DFT results

Compound; Case; Functional; Remark; Surface stress along the 5.08 Å cell edge (tensile positive) [N/m]; Transverse surface stress (90° to the 5.08 Å cell axis, tensile > 0) [N/m]; Absolute shear surface stress along the 5.08 Å lattice vector [N/m]
isolated slab with 6 metal-atom layers built from bulk P42/nmc ZrO₂ in the (001) orientation; hkl in the 3.6 × 3.6 × 5.2 Å cell setting, O → 2 F substitution at a coverage of 2 per 26 Å² on each surface; r2SCAN+rVV10; "not checked against measurements; it may have no barrier to the lower form; only metastable"; -2.54; -3.02; 0.39